First-principles data

Compound, Space group, Method, Remark, Mass per unit volume [g/cm³]
HfMoNb, "I4mm, No. 107", r2SCAN, elastically unstable, 11.1
CaF8Y2, "Fmm2, No. 42", r2SCAN, elastically unstable, 3.84